Computed values

NaTlAgCl3 (P21/m); r2SCAN+rVV10; V_zz at the Na nucleus 0.28 ×10²¹ V/m²; EFG asymmetry parameter η at the Na site 0.56; Na quadrupolar coupling magnitude 0.701 MHz; highest NQR transition frequency for Na 0.368 MHz; V_zz at the Tl nucleus 6.05 ×10²¹ V/m²; EFG asymmetry parameter η at the Tl site 0.47